Simulation summary

r2SCAN meta-GGA predicts that RhPt4Zn5 [P4/mmm] has a mean Bader charge (Rh) of -0.48 e, a mean Bader charge (Pt) of -0.68 e and a mean Bader charge (Zn) of 0.64 e.